First-principles data

[DFT-HSE06] monoclinic ordered In4Se1.25S1.75 (space group Pm) (remark: doubtful: it includes the strain energy of another functional's geometry): In4Se3–In4S3 mixing energy (Pnnm endmembers as reference) = 4.669 meV/atom